First-principles data

L12 Fe3Ge / BLYP / total magnetic moment per atom: 1.61 Bohr magnetons per atom [experiment: saturation moment per atom = 1.65 μB (cubic)]
TiAu5 (space group Cmmm) / HSE / total magnetic moment per atom: 0.19 Bohr magnetons per atom